r2SCAN linear response, Monte Carlo gives Co2LuKO5 [P4/mmm, No. 123] an AFM transition temperature T_N from linear-response J_ij of 926 K. r²SCAN gives rock-salt PbSe a net spin moment of 0.00 μ_B/atom. r2SCAN+rVV10 gives Bi2MgBaK2 [Pmc2_1, No. 26] an average volume per atom of 37.1 Å³/atom. DD-r2SCANH with spin-orbit coupling gives NaBaAsO4 [P3m1] a DD-r2SCANH minimum direct gap minus fundamental gap of 0.00 eV. r²SCAN gives TlICl4 [Cccm, No. 66] an average volume per atom of 39.7 Å³/atom. HSE06 gives Tl3PS4 [P-1, No. 2] a calculated minimum direct band gap of 2.70 eV. Experiment gives Tl3PS4 (Pnma) a band gap of 2.2 eV (from P K emission and absorption edges, error 0.3 eV, X-ray emission and absorption). HSE06 gives Tl2GeBr6 [Fm-3m, No. 225] a calculated minimum direct band gap of 1.23 eV. r2SCAN+rVV10 (on a learned potential's structures, which DFT didn't relax again where its forces were small, with any size correction from that potential's own relaxations) gives SrI2 [Pnma, No. 62] (ion: I, by: vacancy, directions: 1) a migration energy for vacancy-mediated I diffusion along the most favorable pathway of 0.28 eV.